| crystal | symmetry | functional | ρλ product along the least favorable axis [×10⁻¹⁶ Ω m²] |
|---|---|---|---|
| ordered Hf<sub>0.5</sub>Ti<sub>2.5</sub>In<sub>2</sub> | P4/mmm | r²SCAN | 172 |